| Crystal | Theory | Remark | Φ_m,eff [eV] |
|---|---|---|---|
| Zr3Ti gate on ZrO2 | r²SCAN | a learned potential made the glass; this method failed a lab check: effective work function on HfO₂ | 3.722 |